First-principles data

Calculations on the Rb$_2$CuBr$_2$Cl$_2$(001) surface in Cmce, no. 64 (outermost layer Cl, subsurface Rb$_2$CuBr$_2$) with r²SCAN+rVV10 yield a sphere-integrated magnetic moment of the topmost copper atoms of 0.55 μ_B.
With r²SCAN with HSE06 band edges, we obtain for F replacing O in Ag$_4$SiO$_4$ in P4$_2$/n, no. 86 (in equilibrium with the phases into which the crystal would decompose) a formation energy with the Fermi level at midgap of 1.22 eV.
With PBE0, we obtain for the Na–Na complex (Na$_{Zn}$–Na$_{Zn}$) in ZnO (remark: a level of Na_Zn may be missing) a pair binding energy for Na$_{Zn}$′ + Na$_{Zn}$′ ⇌ (Na$_{Zn}$-Na$_{Zn}$)′′ (positive means attraction) of -0.57 eV.
With r²SCAN+rVV10, we obtain for the (0001) surface of SnGeTe2 in R-3m (ending in half a plane of Sn over Te) an isotropic part of the surface stress tensor (positive for tension) of 0.4 N/m.
With r2SCAN meta-GGA, we obtain for the (001) face of kukharenkoite-(La) (Ba$_2$La(CO$_3$)$_3$F) (outermost layer O, subsurface C, from the bulk band edges) an EA of 1.2 eV.
Calculations on Nb replacing Ti in Cu$_2$TiSe$_3$ in C2/m, no. 12 with r²SCAN with HSE06 band edges (remark: further charges may be stable) yield an unpaired electron count at charge +1 of 0.00 and an unpaired electron count at charge 0 of 1.
Calculations on a disordered solid solution of Zr$_{0.63}$Te$_{0.37}$Se$_2$ in P$\bar{3}$m1, no. 164 with r²SCAN+rVV10 yield a heat of mixing of 12.4 meV/atom, a regular-solution interaction parameter of 0.159 eV per shared site, a ρ of 5.48 g/cm3 and a (V − V$_{Vegard}$)/V$_{Vegard}$ of 1.0 %.
With r2SCAN meta-GGA, we obtain for the Zr$_2$Ni$_2$InSb(001) surface in I$\bar{4}$2d, no. 122 (outermost layer a half layer of Ni, subsurface Zr$_2$InSb, from the bulk band edges) an IP of 4.4 eV.
With r²SCAN with HSE06 band edges, we obtain for Eu replacing Sr in Ba$_2$SrWO$_6$ in R$\bar{3}$, no. 148 (remark: Its formation energy is below zero at every Fermi level, so either the crystal takes up this defect in bulk, or a competing phase that would limit it isn't listed) an emission FWHM at 300 K for electron capture in charge state +2 of 0.48 eV.
With r²SCAN with HSE06 band edges, we obtain for a vacancy on the Bi sublattice in BiCuW$_2$O$_8$ in P$\bar{1}$, no. 2 (remark: further charges may be stable) an ε(-3/-2) − E$_v$ of 0.59 eV and an E$_c$ − ε(-3/-2) of 1.76 eV.
Calculations on the Si–O complex (Si$_{Ga}$–O$_{i}$) in monoclinic Ga$_2$O$_3$ with HSE06 hybrid DFT (remark: shallow levels aren't counted) yield a maximum stable charge of 1 e and a minimum stable charge of -1 e.
With r2SCAN meta-GGA, we obtain for the Zr$_3$Te(110) surface in I$\bar{4}$, no. 82 (outermost layer Zr, subsurface Zr and Zr) a WF of 3.2 eV.
Calculations on Al on Si's site next to Si on Hf's site in HfSiO4 in I41/amd with r2SCAN meta-GGA (remark: Al_Si–Si_Hf(+1) can rearrange into a lower defect; Al_Si–Si_Hf can rearrange into a lower defect; the host may rearrange around Al_Si–Si_Hf(+1)) yield an ε(0/+1) − E$_v$ of 0.22 eV.
With r2SCAN meta-GGA, we obtain for the Ca$_2$FeNi$_3$Ge$_4$(100) surface in P$\bar{4}$m2, no. 115 (outermost layer CaNi$_2$Ge$_2$, subsurface CaFeNiGe$_2$ and, on the other side, outermost layer CaFeNiGe$_2$, subsurface CaNi$_2$Ge$_2$) an average surface energy of 1.20 J m-2 and a mean tensile surface stress τ (in-plane average) of 1.1 N/m.
Calculations on the MgMnV(PO$_4$)$_2$F$_2$(01$\bar{1}$) surface in P$\bar{1}$, no. 2 (outermost layer O, subsurface F) with r2SCAN meta-GGA yield a WF of 7.4 eV.
With r2SCAN meta-GGA, we obtain for YSc2Ru in P4/mmm a calculated electronic band gap of 0.0 eV.
Calculations on Nb$_3$SiTe$_6$ in Pnma, no. 62 with r²SCAN+rVV10 yield an exfoliation energy per unit area of 23.0 meV Å⁻², an energy per atom required to isolate a layer from the bulk of 85 meV/atom, a monolayer WF of 4.97 eV and a net magnetisation M of the isolated layer of 1 μB per formula unit.
Calculations on a pair of Ba_Sn and Sn_Ba antisite defects in Ba$_3$SnP$_3$ in P2$_1$/c, no. 14 (charge: 0) with r²SCAN+rVV10 (remark: ends as another defect, in which an exchanged atom lies far from the site that it was given) yield a site-exchange energy for two neighboring atoms of 2.65 eV.
With HSE06 hybrid DFT, we obtain for interstitial O in HfZrO4 in P-1 an ε(+1/+2) − E$_v$ of 0.94 eV, an E$_c$ − ε(+1/+2) of 4.49 eV, an ε(0/+1) − E$_v$ of 0.94 eV, an E$_c$ − ε(0/+1) of 4.49 eV, an ε(-2/0) − E$_v$ of 2.51 eV and an E$_c$ − ε(-2/0) of 2.92 eV.
With r²SCAN+rVV10, we obtain for the Ba$_8$As$_5$Se(110) surface in I$\bar{4}$, no. 82 (outermost layer a half layer of Se, subsurface Ba) a WF of 3.5 eV.
With r²SCAN+rVV10 with HSE06 band edges, we obtain for F on O's site in SrSn2Cl6·5H2O in C2/c (site 4e at 0 0.22 0.25, in equilibrium with the phases into which the crystal would decompose) a formation energy with the Fermi level at midgap of 1.76 eV.
With PBE0, we obtain for Ca on Hf's site next to W on Hf's site in monoclinic HfO2 in P21/c a pair binding energy for Ca$_{Hf}$′′ + W$_{Hf}^{••}$ ⇌ (Ca$_{Hf}$-W$_{Hf}$)$^{×}$ (positive means attraction) of 1.22 eV, a pair binding energy for Ca$_{Hf}$′′ + W$_{Hf}^{•}$ ⇌ (Ca$_{Hf}$-W$_{Hf}$)′ (positive means attraction) of 0.68 eV, a pair binding energy for Ca$_{Hf}$′′ + W$_{Hf}^{×}$ ⇌ (Ca$_{Hf}$-W$_{Hf}$)′′ (positive means attraction) of 0.16 eV and a pair binding energy for Ca$_{Hf}$′′ + W$_{Hf}$′ ⇌ (Ca$_{Hf}$-W$_{Hf}$)′′′ (positive means attraction) of -0.32 eV.
With r²SCAN with HSE06 band edges, we obtain for interstitial H in YSc2N3 in P-3m1 (in the growth that favours it most) a defect formation energy ΔH$_D$,q (q = +1, E$_F$ = E$_V$) of 0.46 eV and a defect formation energy ΔH$_D$,q (q = 0, E$_F$ = E$_V$) of 1.37 eV.
Calculations on N replacing Se in Rb$_4$Th$_2$(P$_2$Se$_6$)$_3$ in P$\bar{1}$, no. 2 (site 2i at 0.11 0.27 0.83, in the growth that favours it most) with r²SCAN+rVV10 with HSE06 band edges yield a defect formation energy ΔH$_D$,q (q = +1, E$_F$ = E$_V$) of 1.74 eV, a defect formation energy ΔH$_D$,q (q = 0, E$_F$ = E$_V$) of 1.82 eV and a defect formation energy ΔH$_D$,q (q = -1, E$_F$ = E$_V$) of 2.49 eV.